Relaxed structures from a DFT study of an O vacancy near the interface of SiO2 on GaN(1-100)

They can include metastable forms and reference structures, such as a clean host or a free molecule. Learned potentials proposed many of the starting structures, and made any amorphous part.

A periodic cell (Ga80H4N80O69Si35, charge +2), relaxed in r2SCAN:
268
Lattice="12.7344 0 0 0 10.3688 0 -0.7418 0.9081 25.2844" pbc="T T T"
N 10.873 4.7 0.407
Ga 10.888 2.724 0.588
N 4.555 4.836 0.613
Ga 10.912 7.93 0.644
Ga 1.376 8.034 0.597
N 10.83 9.885 0.634
N 1.444 10.022 0.583
Ga 1.388 2.785 0.673
N 7.691 4.608 0.684
N 1.378 4.739 0.659
Ga 7.721 8.011 0.685
Ga 4.575 2.873 0.79
Ga 4.532 8.057 0.797
N 4.602 10.01 0.814
Ga 7.715 2.693 0.94
N 7.678 9.98 0.89
Ga 12.502 0.23 1.487
Ga 9.318 5.358 1.543
Ga 12.467 5.416 1.465
N 12.495 2.18 1.562
Ga 6.151 5.42 1.649
Ga 2.949 5.47 1.589
N 9.325 7.305 1.619
N 12.531 7.368 1.573
Ga 9.326 0.204 1.718
Ga 2.967 0.275 1.683
N 9.388 2.149 1.716
N 2.964 2.225 1.673
N 2.903 7.412 1.661
N 6.142 7.363 1.675
Ga 6.128 0.26 1.828
N 6.093 2.2 1.822
N 12.492 4.777 3.342
Ga 12.498 2.814 3.405
N 2.96 4.801 3.428
N 9.335 4.766 3.412
Ga 12.519 7.999 3.414
N 12.515 9.962 3.365
Ga 2.954 2.845 3.493
Ga 9.36 2.813 3.513
N 6.141 4.793 3.487
Ga 2.929 8.017 3.493
Ga 6.147 7.992 3.515
Ga 9.338 7.963 3.458
N 9.338 9.92 3.519
N 2.954 9.973 3.491
Ga 6.136 2.843 3.598
N 6.137 9.94 3.602
Ga 1.34 5.42 4.329
Ga 10.934 5.411 4.336
Ga 1.341 0.241 4.36
Ga 4.529 0.239 4.449
Ga 7.758 0.22 4.446
Ga 10.951 0.214 4.37
N 1.344 2.197 4.372
N 7.762 2.178 4.441
N 10.95 2.171 4.404
Ga 4.536 5.435 4.393
Ga 7.757 5.414 4.383
N 1.343 7.371 4.406
N 4.528 7.38 4.42
N 7.751 7.358 4.417
N 10.945 7.36 4.383
N 4.525 2.193 4.451
Ga 1.355 2.828 6.205
Ga 10.933 2.821 6.226
N 1.356 4.784 6.188
N 4.554 4.788 6.236
N 7.757 4.777 6.229
N 10.929 4.777 6.195
Ga 1.363 8.011 6.238
Ga 7.753 8.002 6.249
Ga 10.947 8.001 6.223
N 1.361 9.965 6.208
N 10.943 9.954 6.22
Ga 4.547 2.834 6.263
Ga 7.76 2.823 6.261
Ga 4.542 8.011 6.258
N 4.542 9.96 6.272
N 7.754 9.953 6.274
N 2.943 2.188 7.14
Ga 2.945 5.425 7.123
Ga 6.162 5.42 7.141
Ga 9.351 5.413 7.144
Ga 12.51 5.418 7.134
Ga 2.942 10.603 7.148
Ga 12.521 10.598 7.144
N 6.157 2.188 7.162
N 9.35 2.184 7.182
N 12.512 2.184 7.152
N -0.207 7.37 7.201
N 2.946 7.377 7.198
N 6.145 7.37 7.17
N 9.36 7.365 7.161
Ga 6.148 10.6 7.154
Ga 9.357 10.597 7.151
Ga -0.228 2.83 8.967
Ga 2.958 2.832 8.951
Ga 6.168 2.835 8.981
Ga 9.34 2.826 9.012
N -0.226 4.787 8.99
N 2.953 4.79 8.968
N 6.175 4.788 8.993
N 9.352 4.778 9
Ga -0.187 8.013 9.039
Ga 2.959 8.022 9.04
Ga 6.153 8.012 8.998
Ga 9.367 8.012 8.982
N -0.209 9.959 8.989
N 2.957 9.964 8.989
N 6.15 9.96 8.989
N 9.352 9.965 8.997
N 1.367 2.174 9.855
N 4.564 2.182 9.861
N 10.933 2.195 9.944
Ga 1.366 5.447 9.887
Ga 4.561 5.435 9.855
Ga 7.771 5.402 9.93
Ga 10.927 5.405 9.943
N 7.77 7.357 9.887
Ga 1.379 10.581 9.913
Ga 4.553 10.593 9.893
Ga 7.74 10.618 9.879
Ga 10.945 10.606 9.901
N 7.74 2.205 9.958
N 4.554 7.386 9.978
N 10.954 7.361 9.963
N 1.399 7.393 10.074
Ga 4.556 2.844 11.647
Ga 1.38 2.867 11.62
N 1.359 4.833 11.711
N 4.571 4.804 11.67
Ga 7.79 8.031 11.665
N 4.542 9.964 11.73
N 7.73 9.976 11.698
N 10.956 9.951 11.737
Ga 7.72 2.834 11.805
Ga 10.939 2.846 11.767
N 7.794 4.779 11.81
N 10.906 4.797 11.816
Ga 4.607 8.035 11.811
Ga 10.949 8.008 11.762
N 1.389 9.934 11.754
Ga 1.41 8.018 11.961
N 2.952 2.233 12.521
N -0.156 2.16 12.616
N 9.341 2.151 12.65
Ga 2.989 5.387 12.618
Ga 6.153 5.378 12.642
N 6.257 7.339 12.648
Ga 9.332 10.59 12.602
N 6.09 2.157 12.728
Ga -0.21 5.345 12.742
N 9.35 7.417 12.708
Ga -0.192 10.567 12.671
Ga 2.967 10.622 12.699
Ga 6.138 10.559 12.671
Ga 9.346 5.424 12.827
N -0.216 7.309 12.941
N 3.108 7.363 13.088
H 9.366 2.43 13.632
O 2.878 4.457 14.15
Si 0.037 2.767 14.246
Si 2.894 2.865 14.158
O 5.956 4.449 14.201
O 6.082 9.556 14.216
O 9.212 9.786 14.219
H 2.877 10.309 14.18
Si 5.753 2.866 14.318
O -0.194 4.352 14.28
Si 6.393 7.99 14.277
Si 9.241 8.194 14.292
O -0.194 9.639 14.279
Si 12.18 8.104 14.469
O 9.438 5.028 14.628
O 1.507 2.318 14.805
O 4.275 2.374 14.838
Si 3.636 7.508 14.776
O 7.846 7.632 14.939
O 11.648 1.911 15.04
O 5.208 7.134 15.016
O 10.654 7.806 15.04
O 6.701 2.22 15.423
O 3.56 8.889 15.656
O 2.902 6.39 15.801
O 0.175 7.577 15.909
Si 9.372 4.684 16.192
Si 11.308 2.206 16.581
O 10.406 3.517 16.627
O 7.922 4.145 16.648
Si 7.188 2.738 16.865
O 9.695 5.884 17.249
Si -0.478 8.167 17.233
Si 3.83 9.211 17.224
O 10.59 0.936 17.272
O 8.033 1.452 17.291
O -0.029 2.475 17.338
Si 3.373 6.3 17.297
O 2.674 10.266 17.601
O 0.12 9.543 17.673
O 5.213 9.65 17.929
O 6.107 3.034 18.027
O 3.624 7.698 17.954
Si 9.263 1.05 18.202
O 3.513 5.021 18.155
O 11.373 7.44 18.286
Si 1.395 10.078 18.565
Si 10.01 6.525 18.681
O 8.996 9.988 18.831
Si 0.418 2.515 18.88
O 1.566 3.622 18.978
O 8.813 7.481 19.146
O 1.007 1.064 19.302
O 9.445 2.245 19.276
O 4.038 2.72 19.429
Si 3.052 3.969 19.389
Si 5.657 2.561 19.503
O 1.744 8.867 19.546
Si 5.554 9.86 19.548
O 6.005 1.019 19.769
O 11.955 2.936 19.84
Si 8.464 8.886 19.869
O 10.416 5.612 19.954
O 6.839 8.972 20.009
Si 10.567 2.367 20.441
O 4.181 9.584 20.387
O 6.316 3.418 20.705
O 3.073 4.687 20.802
O 3.286 7.215 20.828
Si 2.83 8.739 20.766
O 10.831 0.859 20.913
O 8.13 5.301 21.122
O 5.438 5.813 21.176
O 9.341 9.06 21.23
Si 9.726 5.059 21.351
O 10.036 3.472 21.478
Si 6.65 4.778 21.529
Si 3.852 5.897 21.527
O 11.996 8.965 21.759
Si 10.645 9.88 21.8
O 1.972 9.146 22.041
O 10.328 5.748 22.704
Si 0.522 9.287 22.777
O 6.651 4.667 23.141
O 3.438 5.827 23.084
O 0.284 10.875 23.089
O 10.496 10.429 23.295
O 2.608 0.868 23.819
O 8.186 11.049 23.806
O 8.246 6.57 23.905
O 5.406 11.076 23.868
Si 9.851 6.457 24.106
O 5.604 6.806 24.091
O 0.536 8.424 24.131
Si 1.076 1.278 24.247
Si 6.871 5.839 24.242
Si 9.716 1.039 24.285
O 10.07 2.602 24.349
O 0.773 2.843 24.348
O 10.402 7.927 24.346
Si 4.016 6.632 24.365
Si 6.837 1.174 24.536
Si 4.005 1.296 24.488
O 4.038 2.894 24.523
O 3.461 8.117 24.497
H 7.035 8.707 24.463
O 6.931 2.748 24.652
H 0.669 5.988 24.978

A periodic cell (Ga80H4N80O69Si35), relaxed in r2SCAN:
268
Lattice="12.7344 0 0 0 10.3688 0 -0.7418 0.9081 25.2844" pbc="T T T"
N 10.911 4.705 0.41
Ga 10.923 2.733 0.592
N 4.592 4.841 0.633
Ga 10.95 7.939 0.646
Ga 1.409 8.047 0.598
N 10.867 9.893 0.646
N 1.48 10.037 0.593
Ga 1.422 2.798 0.685
N 7.73 4.612 0.695
N 1.414 4.75 0.666
Ga 7.756 8.018 0.689
Ga 4.611 2.884 0.803
Ga 4.567 8.061 0.799
N 4.639 10.015 0.824
Ga 7.75 2.701 0.945
N 7.715 9.987 0.9
Ga 12.537 0.24 1.493
Ga 9.355 5.364 1.542
Ga 12.499 5.426 1.466
N 12.529 2.19 1.571
Ga 2.985 5.482 1.594
N 9.36 7.312 1.621
N 12.566 7.378 1.582
Ga 9.364 0.213 1.723
Ga 3.002 0.283 1.689
N 2.999 2.234 1.682
N 9.424 2.157 1.723
Ga 6.189 5.427 1.654
N 2.935 7.424 1.668
N 6.177 7.371 1.681
Ga 6.165 0.267 1.835
N 6.13 2.206 1.832
N 12.522 4.786 3.344
Ga 12.528 2.824 3.412
N 2.988 4.81 3.432
N 9.365 4.774 3.414
Ga 12.549 8.007 3.419
N 12.545 9.971 3.37
Ga 9.39 2.822 3.519
Ga 2.984 2.854 3.501
N 6.171 4.801 3.493
Ga 2.957 8.025 3.498
Ga 6.176 7.999 3.52
Ga 9.368 7.97 3.461
N 9.368 9.928 3.523
N 2.982 9.982 3.496
Ga 6.167 2.852 3.607
N 6.166 9.948 3.608
Ga 1.368 5.429 4.336
Ga 10.963 5.419 4.342
Ga 1.369 0.249 4.368
Ga 10.981 0.222 4.378
N 1.373 2.205 4.376
N 7.793 2.186 4.445
N 10.98 2.179 4.408
Ga 4.564 5.442 4.399
Ga 7.787 5.422 4.388
N 1.372 7.38 4.408
N 4.556 7.387 4.42
N 7.78 7.365 4.416
N 10.974 7.368 4.384
Ga 4.556 0.247 4.455
Ga 7.787 0.227 4.452
N 4.554 2.201 4.455
Ga 1.379 2.834 6.215
Ga 10.958 2.828 6.234
N 1.38 4.789 6.187
N 4.576 4.794 6.236
N 7.78 4.783 6.228
N 10.954 4.784 6.194
Ga 1.386 8.016 6.245
Ga 10.972 8.006 6.229
N 1.384 9.972 6.209
N 10.967 9.96 6.22
Ga 4.569 2.84 6.272
Ga 7.785 2.829 6.269
Ga 4.562 8.016 6.263
Ga 7.775 8.008 6.255
N 4.561 9.966 6.271
N 7.776 9.959 6.274
N 2.966 2.193 7.143
Ga -0.2 5.424 7.141
Ga 2.967 5.43 7.133
Ga 6.183 5.425 7.148
Ga 9.374 5.419 7.149
N -0.198 2.188 7.153
N 6.18 2.193 7.16
N 9.375 2.189 7.18
N -0.184 7.376 7.198
N 2.968 7.382 7.196
N 6.164 7.375 7.163
N 9.381 7.37 7.152
Ga -0.19 10.602 7.155
Ga 2.963 10.607 7.159
Ga 6.167 10.605 7.159
Ga 9.381 10.602 7.156
Ga -0.207 2.831 8.979
Ga 2.976 2.833 8.965
Ga 6.184 2.837 8.989
Ga 9.362 2.83 9.02
N -0.203 4.787 8.983
N 2.971 4.79 8.965
N 6.189 4.79 8.988
N 9.371 4.78 8.992
Ga 6.158 8.012 9.003
Ga 9.385 8.012 8.983
N -0.19 9.96 8.988
N 2.97 9.966 8.987
N 6.161 9.962 8.98
N 9.37 9.968 8.988
Ga -0.165 8.012 9.052
Ga 2.971 8.021 9.053
N 1.385 2.171 9.858
N 4.583 2.18 9.859
N 7.759 2.207 9.95
N 10.952 2.195 9.941
Ga 1.387 5.449 9.902
Ga 4.576 5.436 9.869
Ga 7.787 5.403 9.933
Ga 10.949 5.408 9.943
N 7.779 7.355 9.859
N 10.966 7.362 9.943
Ga 1.393 10.575 9.935
Ga 4.566 10.589 9.904
Ga 7.754 10.62 9.873
Ga 10.963 10.604 9.911
N 4.565 7.386 9.975
N 1.415 7.393 10.072
Ga 1.394 2.861 11.636
Ga 7.784 8.029 11.646
Ga 4.572 2.841 11.657
N 1.378 4.824 11.71
N 4.582 4.798 11.671
N 10.964 9.95 11.728
N 4.548 9.954 11.722
N 7.735 9.975 11.671
Ga 7.733 2.831 11.811
Ga 10.961 2.841 11.779
N 7.808 4.773 11.796
N 10.928 4.788 11.793
Ga 4.585 8.019 11.842
Ga 10.968 8.001 11.764
N 1.4 9.927 11.757
Ga 1.423 8.006 12.008
N 2.971 2.219 12.513
N -0.146 2.136 12.62
N 9.356 2.143 12.645
Ga 3 5.408 12.644
Ga 6.164 5.374 12.649
N 6.259 7.33 12.612
N 9.334 7.42 12.649
Ga 9.339 10.578 12.593
N 6.11 2.136 12.716
Ga -0.196 5.365 12.742
Ga -0.184 10.533 12.702
Ga 6.148 10.541 12.665
Ga 2.978 10.607 12.715
Ga 9.37 5.44 12.801
N -0.239 7.316 12.886
N 3.107 7.363 13.095
H 9.381 2.416 13.63
O 2.926 4.442 14.145
Si 0.073 2.76 14.244
Si 2.926 2.856 14.156
O -0.144 4.342 14.248
O 6.019 4.406 14.182
O 6.096 9.535 14.191
O 9.164 9.774 14.19
H 2.908 10.277 14.191
Si 5.784 2.834 14.323
Si 6.373 7.961 14.261
Si 9.227 8.178 14.258
O -0.194 9.593 14.277
Si 12.165 8.052 14.503
O 9.58 5.051 14.572
O 1.543 2.296 14.782
O 4.302 2.343 14.817
Si 3.618 7.467 14.886
O 7.836 7.592 14.889
O 10.618 7.765 14.947
O 5.202 7.083 14.952
O 11.707 1.943 15.098
O 6.704 2.146 15.423
O 0.193 7.276 15.687
O 3.64 8.903 15.688
O 2.814 6.43 15.82
Si 9.459 4.744 16.146
O 8 4.133 16.438
Si 11.469 2.348 16.64
O 10.511 3.618 16.645
Si 7.384 2.699 16.772
O 8.404 1.492 17.02
O 9.653 5.93 17.229
O 0.144 2.748 17.323
Si 0.308 7.426 17.319
Si 3.833 9.143 17.296
Si 2.5 6.502 17.437
O 10.887 1.092 17.474
O 0.418 9.043 17.525
O 2.752 10.291 17.697
O 3.49 7.696 17.968
O 5.252 9.568 17.976
O 6.493 2.932 18.076
Si 9.428 1.111 18.173
O 2.956 5.143 18.195
O 11.76 6.981 18.209
Si 1.38 9.907 18.482
Si 10.256 6.503 18.613
O 9.06 10.069 18.78
Si 0.422 2.404 18.882
O 0.639 0.822 19.071
O 9.156 7.58 19.111
O 4.267 3 19.209
O 9.394 2.266 19.312
O 1.713 3.165 19.365
Si 3.042 4.019 19.364
Si 5.797 2.588 19.477
Si 5.63 9.826 19.56
O 1.796 8.927 19.68
O 5.971 1.02 19.794
O 11.928 2.932 19.769
Si 8.612 8.923 19.805
O 10.452 5.553 19.934
O 6.982 8.982 19.96
Si 10.564 2.403 20.431
O 4.317 9.509 20.487
O 6.423 3.401 20.743
O 3.136 4.642 20.842
Si 2.911 8.744 20.822
O 3.292 7.199 20.922
O 10.862 0.921 20.962
O 8.165 5.359 21.145
O 5.48 5.807 21.215
O 9.412 9.121 21.218
Si 9.76 5.078 21.325
O 10.052 3.49 21.502
Si 6.702 4.783 21.535
Si 3.885 5.864 21.54
O 12.065 9 21.765
Si 10.713 9.917 21.797
O 2.077 9.165 22.132
O 10.359 5.767 22.701
Si 0.595 9.303 22.778
O 3.497 5.78 23.121
O 0.332 10.892 23.101
O 6.716 4.676 23.16
O 10.551 10.42 23.319
O 2.648 0.897 23.842
O 8.232 11.05 23.821
O 8.284 6.606 23.941
O 5.448 11.08 23.884
Si 9.891 6.468 24.097
O 5.646 6.819 24.123
O 0.563 8.441 24.142
Si 6.915 5.851 24.247
Si 9.765 1.039 24.287
Si 1.113 1.298 24.255
O 10.115 2.603 24.363
O 0.808 2.862 24.363
Si 4.056 6.624 24.37
O 10.455 7.928 24.363
Si 6.881 1.176 24.543
Si 4.049 1.308 24.499
O 4.096 2.904 24.543
O 3.492 8.105 24.514
H 7.062 8.731 24.466
O 6.975 2.749 24.663
H 0.705 5.995 24.983

A periodic cell (Ga80H4N80O69Si35, charge +1, net moment 1 μB), relaxed in r2SCAN:
268
Lattice="12.7344 0 0 0 10.3688 0 -0.7418 0.9081 25.2844" pbc="T T T"
N 10.911 4.701 0.412
Ga 10.925 2.727 0.594
N 4.593 4.84 0.628
Ga 10.95 7.933 0.648
Ga 1.411 8.041 0.604
N 10.868 9.887 0.645
N 1.482 10.03 0.591
Ga 1.423 2.792 0.681
N 7.73 4.608 0.692
N 1.415 4.745 0.665
Ga 7.758 8.014 0.689
Ga 4.612 2.879 0.799
Ga 4.569 8.061 0.804
N 4.64 10.014 0.822
Ga 7.752 2.695 0.945
N 7.716 9.983 0.897
Ga 12.539 0.235 1.493
Ga 9.355 5.36 1.545
Ga 12.502 5.42 1.468
N 12.531 2.185 1.569
Ga 2.985 5.477 1.595
N 9.361 7.307 1.621
N 12.567 7.372 1.581
Ga 9.364 0.207 1.723
Ga 3.004 0.28 1.688
N 3 2.23 1.679
N 9.425 2.152 1.722
Ga 6.19 5.423 1.655
N 2.938 7.419 1.668
N 6.179 7.367 1.68
Ga 6.167 0.264 1.834
N 6.13 2.203 1.829
N 12.524 4.78 3.344
Ga 12.53 2.818 3.41
N 2.99 4.805 3.432
N 9.367 4.769 3.415
Ga 12.55 8.002 3.419
N 12.547 9.966 3.369
Ga 2.986 2.849 3.499
Ga 9.392 2.816 3.518
N 6.172 4.796 3.492
Ga 2.96 8.021 3.498
Ga 6.178 7.995 3.519
Ga 9.37 7.965 3.461
N 9.37 9.922 3.523
N 2.985 9.977 3.495
Ga 6.168 2.847 3.604
N 6.168 9.944 3.607
Ga 1.37 5.423 4.334
Ga 10.965 5.414 4.34
Ga 1.371 0.244 4.366
Ga 10.982 0.217 4.376
N 1.376 2.2 4.375
N 7.795 2.181 4.444
N 10.982 2.174 4.407
Ga 4.566 5.438 4.397
Ga 7.788 5.416 4.387
N 1.374 7.374 4.408
N 4.559 7.383 4.42
N 7.782 7.36 4.417
N 10.976 7.363 4.384
Ga 4.559 0.243 4.453
Ga 7.79 0.222 4.451
N 4.556 2.196 4.454
Ga 1.381 2.829 6.211
Ga 10.961 2.822 6.231
N 1.383 4.785 6.187
N 4.579 4.79 6.236
N 7.782 4.778 6.229
N 10.956 4.778 6.195
Ga 1.389 8.012 6.242
Ga 10.974 8.002 6.226
N 1.387 9.967 6.209
N 10.97 9.955 6.221
Ga 4.572 2.836 6.268
Ga 7.787 2.824 6.266
Ga 4.566 8.012 6.26
Ga 7.778 8.004 6.252
N 4.566 9.962 6.271
N 7.779 9.954 6.275
N 2.969 2.189 7.142
Ga -0.197 5.419 7.138
Ga 2.97 5.426 7.129
Ga 6.186 5.421 7.144
Ga 9.377 5.413 7.146
N -0.195 2.184 7.153
N 6.183 2.189 7.161
N 9.378 2.184 7.181
N -0.181 7.371 7.198
N 2.971 7.378 7.196
N 6.168 7.371 7.165
N 9.384 7.365 7.154
Ga -0.188 10.598 7.15
Ga 2.967 10.604 7.154
Ga 6.171 10.601 7.157
Ga 9.383 10.598 7.154
Ga -0.205 2.828 8.974
Ga 2.979 2.831 8.959
Ga 6.188 2.834 8.985
Ga 9.364 2.825 9.016
N -0.201 4.784 8.985
N 2.974 4.788 8.966
N 6.193 4.787 8.989
N 9.374 4.776 8.993
Ga -0.164 8.009 9.043
Ga 2.976 8.02 9.044
Ga 6.165 8.011 8.998
Ga 9.387 8.009 8.98
N -0.187 9.957 8.988
N 2.975 9.964 8.988
N 6.167 9.96 8.984
N 9.374 9.964 8.993
N 1.389 2.171 9.858
N 4.585 2.18 9.859
N 10.955 2.191 9.943
Ga 1.39 5.445 9.895
Ga 4.579 5.435 9.862
Ga 7.791 5.4 9.928
Ga 10.95 5.402 9.939
N 7.784 7.353 9.866
N 10.971 7.357 9.945
Ga 1.397 10.576 9.924
Ga 4.571 10.59 9.897
Ga 7.758 10.617 9.874
Ga 10.967 10.601 9.907
N 7.762 2.204 9.952
N 4.57 7.385 9.975
N 1.419 7.39 10.07
Ga 1.399 2.86 11.63
Ga 7.791 8.028 11.648
Ga 4.576 2.843 11.651
N 1.383 4.824 11.712
N 4.585 4.802 11.671
N 10.971 9.946 11.733
N 4.554 9.958 11.725
N 7.741 9.973 11.681
Ga 7.738 2.828 11.806
Ga 10.961 2.836 11.774
N 7.811 4.772 11.798
N 10.929 4.784 11.797
Ga 4.603 8.027 11.824
Ga 10.965 7.999 11.754
N 1.405 9.929 11.755
Ga 1.425 8.01 11.979
N 2.975 2.228 12.519
N -0.14 2.139 12.623
N 9.359 2.141 12.647
Ga 3.006 5.401 12.636
Ga 6.17 5.374 12.642
N 6.263 7.331 12.624
Ga 9.344 10.577 12.597
N 6.111 2.144 12.718
Ga -0.194 5.348 12.735
N 9.343 7.414 12.66
Ga -0.177 10.538 12.693
Ga 6.153 10.548 12.666
Ga 2.983 10.615 12.705
Ga 9.369 5.431 12.801
N -0.224 7.306 12.89
N 3.113 7.372 13.093
H 9.383 2.417 13.631
Si 0.072 2.759 14.246
Si 2.928 2.865 14.159
O 6.01 4.425 14.188
O 2.922 4.455 14.156
O 6.098 9.541 14.2
O 9.195 9.767 14.2
H 2.899 10.293 14.183
Si 5.785 2.848 14.317
O -0.155 4.343 14.26
Si 6.387 7.97 14.264
Si 9.239 8.172 14.262
O -0.175 9.59 14.28
Si 12.169 8.054 14.466
O 9.541 5.045 14.586
O 1.544 2.308 14.792
O 4.306 2.359 14.827
Si 3.628 7.509 14.829
O 7.845 7.599 14.902
O 5.199 7.112 14.976
O 10.639 7.754 14.958
O 11.706 1.922 15.089
O 6.721 2.172 15.412
O 0.198 7.319 15.73
O 3.616 8.918 15.685
O 2.814 6.453 15.797
Si 9.441 4.726 16.154
O 7.982 4.152 16.512
Si 11.437 2.312 16.627
O 10.476 3.578 16.632
Si 7.346 2.711 16.791
O 8.334 1.486 17.075
O 9.707 5.913 17.233
O 0.112 2.715 17.314
Si 0.097 7.631 17.297
Si 3.857 9.203 17.269
Si 2.761 6.455 17.395
O 10.844 1.065 17.467
O 0.414 9.17 17.543
O 2.772 10.329 17.69
O 3.511 7.739 17.972
O 5.267 9.584 17.97
O 6.385 2.946 18.051
Si 9.391 1.088 18.189
O 3.086 5.124 18.182
O 11.699 7.094 18.263
Si 1.426 9.987 18.525
Si 10.198 6.486 18.651
O 9.058 10.025 18.774
Si 0.392 2.461 18.884
O 0.733 0.906 19.138
O 9.082 7.539 19.128
O 4.183 2.884 19.24
O 9.358 2.231 19.338
O 1.616 3.356 19.323
Si 3.05 3.996 19.396
Si 5.756 2.576 19.478
Si 5.632 9.83 19.57
O 1.808 8.928 19.654
O 5.992 1.017 19.798
O 11.877 2.936 19.755
Si 8.593 8.908 19.824
O 10.462 5.545 19.95
O 6.964 8.973 19.977
Si 10.537 2.377 20.446
O 4.304 9.515 20.47
O 6.365 3.429 20.717
O 3.189 4.641 20.845
Si 2.909 8.738 20.823
O 10.871 0.894 20.947
O 3.287 7.189 20.87
O 8.168 5.334 21.133
O 5.498 5.851 21.21
O 9.413 9.101 21.219
Si 9.76 5.059 21.348
O 10.04 3.47 21.515
Si 6.695 4.792 21.532
Si 3.907 5.887 21.544
O 12.065 8.984 21.765
Si 10.713 9.901 21.806
O 2.066 9.145 22.12
O 10.364 5.755 22.706
Si 0.588 9.291 22.788
O 6.702 4.671 23.15
O 3.493 5.811 23.109
O 0.336 10.88 23.097
O 10.551 10.421 23.315
O 2.65 0.888 23.834
O 8.232 11.048 23.815
O 8.286 6.585 23.924
O 5.449 11.08 23.878
Si 9.891 6.46 24.106
O 5.648 6.815 24.116
O 0.566 8.429 24.146
Si 6.913 5.843 24.247
Si 9.763 1.037 24.291
Si 1.116 1.289 24.255
O 10.116 2.6 24.36
O 0.808 2.853 24.357
Si 4.059 6.632 24.376
O 10.448 7.926 24.357
Si 6.881 1.175 24.541
Si 4.05 1.305 24.497
O 4.092 2.901 24.536
O 3.5 8.115 24.511
H 7.069 8.72 24.465
O 6.977 2.748 24.659
H 0.705 5.993 24.983
